Simulation summary

When AsS₂ (P-3m1, trigonal) is calculated with rev-vdW-DF2, the electronic density of states near the Fermi level (within about 0.2 eV) is 0.474 states/eV per atom, the average band velocity magnitude at EF is 4.742 10⁵ m/s, the Hill-averaged shear modulus GH is 17.50 GPa, the Young's modulus (Voigt–Reuss–Hill average) is 45.80 GPa, the C11 is 116.8 GPa and the C12 is 53.00 GPa.